A 2D form of As1 Au1 Bi1 Cl1 [R3m] (layer number N = 1) was studied in PBE+D3(BJ) (remark: doubtful), where its workfunction equals 5.01 eV. tetragonal stannous fluoride was studied in HSE06, where its computed minimum direct energy gap equals 4.793 eV. Within PBE, bromine at the selenium position (BrSe) (site 1 of 2) in K1 Li2 Na1 Se2 [P4mm] (substitution level 1/8) is found to have a lattice parameter along the a axis of 4.363 Å, a c of 7.696 Å, an average distance from the dopant site to its 4 nearest neighbors of 2.730 Å and a per-atom volume change ΔV/V0 of 6.209 %. Within LAK, a neutral vacancy on the iridium sublattice (VIr) (6-fold site) in Ir7 Sc4 Si6 [Im-3m] (34-atom cell, μi = μi(pure element)) (remark: doubtful: it includes the strain energy of another functional's geometry) is found to have a formation energy of 6.15 eV.